DFT results

Ge(100)-(2×1), with one H on each dimer atom versus amorphous SiO2 with 4.1 OH per nm², initial uptake of tricarbonyl(trimethylenemethane)ruthenium with no inhibitor, precursor at 10 Pa by transition-state theory on optB88-vdW//r2SCAN+rVV10 (no better than guessing on published processes) (remark: r2SCAN+rVV10 missed its lab check on sticking probabilities; first steps on ideal surfaces, not a film's selectivity; one patch of a glass that a learned potential made; the limits are for a further step that takes 1 s or no time; the reference surface relaxed to a lower form; the slab has a lower form; this approach missed its lab check on selectivity) => decadic logarithm of the rate of uptake on H-terminated Ge normalised to that on SiO2 (lower bound, 250 °C) -6.6, decadic logarithm of the rate of uptake on H-terminated Ge normalised to that on SiO2 (lower bound, 350 °C) -5.2, upper limit of log10 selectivity (ratio of uptake rates) for H-terminated Ge over SiO2 at 250 °C -4.3, upper limit of log10 selectivity (ratio of uptake rates) for H-terminated Ge over SiO2 at 350 °C -1.2